Computed values

r2SCAN meta-GGA run on Co2TiSi (Fm-3m) finished: net moment = 0.50 μB per atom [expt.: saturation moment per atom = 0.49 μB (L2_1)]
r2SCAN meta-GGA run on F1 O4 Sr2 V1 (#12) finished: net moment = 0.00 μB per atom